Simulation summary

| formula | case | functional | remark | pKa at 25 °C |
|---|---|---|---|---|
| dissociation of [Pb(HSO4)(H2O)5]⁺ into [Pb(SO4)(H2O)3], 2 H2O and H⁺ in aqueous solution | ligand, in any protonation state: sulfate | LC-ωPBE-D3(BJ)/SMD//B3LYP-D4 with no outer waters and a literature proton hydration energy | the same calculation in ωB97M-V/SMD missed its lab check; the method's mean absolute error on like measurements is 4.1 log units | -3.3 |